DFT results

Q: What does vdW-DF2 give for the (110) wurtzite-stannite ZnAg$_2$GeS$_4$ surface (10.2 Å thick layer)?
A: The E$_{vac}$ − E$_{CBM}$ is 4.22 eV.

Task: estimate the HSE12 result for the (100) AlInAsSb surface (Pmn2$_1$) (10.8 Å thick layer).
Answer: calculated band-gap energy 1.91 eV

Q: What does PET-MAD-S 1.6 (machine-learned potential) give for neutral germanium on the tin site (next to 3 Ge and 1 Sn) in Sn$_3$Ge$_2$Si$_2$ (P1) (28-atom simulation cell, with respect to the elemental phases)?
A: The defect formation enthalpy ΔH$_f$ is -0.01 eV.

Q: What does PET-OMat-S (machine-learned potential) give for a manganese-on-copper substitution in intermetallic Sr$_3$Au$_4$Cu$_2$ (C2/m) (site fraction 1/6)?
A: The substitution energy E$_{sub}$ is 0.87 eV.

Q: What does HISS give for the (110) intermetallic Ca$_4$YIn$_5$ surface (P4/mmm) (5.4 Å thick layer) (remark: doubtful: it includes the strain energy of another functional's geometry)?
A: The specific surface energy is 0.74 J/m2.

Task: estimate the hybrid DFT (HSE06) result for the (11$\bar{2}$0) surface of BaRh$_2$Sb (barium rhodium antimonide) (R$\bar{3}$m) (4.5 Å thick layer) (remark: doubtful: it includes the strain energy of another functional's geometry).
Answer: specific surface energy 1.06 J/m2

Q: What does hybrid DFT (HSE06) give for a (100) film of Y4Ru3Ni (about 7 Å thick ({110} on the underlying cubic axes), with Co for the outermost Ni) (remark: doubtful)?
A: The density of electronic states g(E) within roughly 0.2 eV on either side of the Fermi level is 0.418 states/eV per atom.

Q: What does r2SCAN+rVV10 give for a 2D form of FeCoTe4 (P2/m) (thickness 1 layer) (remark: doubtful)?
A: The spin polarisation of the electronic states near the Fermi level is -21.83 %.

Q: What does rMS-RPBEl give for a tin-on-indium substitution (12-fold site) in intermetallic CeIrIn$_5$ (P4/mmm) (site fraction 1/20)?
A: The density of electronic states g(E) within roughly 0.4 eV on either side of the Fermi level is 0.756 states/eV per atom, the spin polarisation of the electronic states near the Fermi level is 42.39 %, the cell spin magnetic moment is 4.047 Bohr magnetons and the highest spin magnetic moment among all atomic sites is 0.771 Bohr magnetons.

Task: estimate the PET-OMat-S (machine-learned potential) result for intermetallic Nb$_4$Rh (R$\bar{3}$m).
Answer: mean atomic volume 17.4 A^3/atom

Task: estimate the DFT-PBEsol result for the (10$\bar{1}$1) AlB2-type YSi$_2$ surface (10.4 Å thick layer).
Answer: specific surface energy 0.75 J/m2

Task: estimate the SevenNet-0 (machine-learned potential) result for intermetallic MgIr$_8$ (I4/mmm) (remark: without LO-TO splitting).
Answer: highest Γ-point phonon frequency 277 cm⁻¹